Computed values

At the DFT-HSE06 level, regular Al-O bonding site near the all-amorphous interface of Al2O3 on InGa3Zn2O8 (1.9 Å into the amorphous Al2O3 from interface 1, total charge 0, reaction: Al-O + H2 → Al-H + H-O) (remark: one path at one site in one model; not checked against measurements) shows an ETS − EIS of 0.84 eV, a reverse reaction barrier of 0.12 eV and an energy of the final state relative to the initial state of 0.73 eV.